Calculated properties

| crystal | case | method | remark | result |
|---|---|---|---|---|
| V_O + 2F defect close to the interface of SiO2 on the polar faces of Al0.25Ga0.75N | 1.0 Å into the amorphous SiO2 from interface 1, the metal face, (0001), of Al0.25Ga0.75N against SiO2 | DFT-HSE06 | one site in one model; includes a wider rearrangement of the stack; not checked against measurements | binding energy (positive if bound) relative to 2 free F atoms (Fermi level at the VBM of Al0.25Ga0.75N) 6.89 eV; binding energy (positive if bound) relative to 2 free F atoms (Fermi level at mid-gap of Al0.25Ga0.75N) 10.61 eV |
| O vacancy with added 2 F near the interface of HfO2/SiO2 on Si(001) | 0.1 Å into the amorphous SiO2 from interface 1, the upper (001) face of Si against SiO2 | HISS | one site in one model; not checked against measurements | binding energy (positive if bound) relative to 2 free F atoms (charge 0 before and after) 9.60 eV; binding energy (positive if bound) relative to 2 free F atoms (Fermi level at the VBM of Si) 9.60 eV; binding energy (positive if bound) relative to 2 free F atoms (Fermi level at mid-gap of Si) 9.60 eV; binding energy (positive if bound) relative to 2 free F atoms (Fermi level at the CBM of Si) 9.60 eV |
| an N vacancy with added 2 F near the interface of SiO2 on GaN(1-100) | 0.5 Å into the GaN from interface 1 | DFT-HSE06 | one site in one model; the defect moves or rebonds away from this site; includes a wider rearrangement of the stack; not checked against measurements | binding energy (positive if bound) relative to 2 free F atoms (Fermi level at the VBM of GaN) 6.27 eV; binding energy (positive if bound) relative to 2 free F atoms (Fermi level at mid-gap of GaN) 9.48 eV |
| O vacancy with 2 F atoms added near the interface between amorphous Al2O3 and monolayer WSe2 | 1.7 Å into the amorphous Al2O3 from interface 1 | HISS | one site in one model; not checked against measurements | binding energy (positive if bound) relative to 2 free F atoms (charge 0 before and after) 11.37 eV; binding energy (positive if bound) relative to 2 free F atoms (Fermi level at mid-gap of monolayer WSe2) 11.37 eV; binding energy (positive if bound) relative to 2 free F atoms (Fermi level at the CBM of monolayer WSe2) 11.37 eV |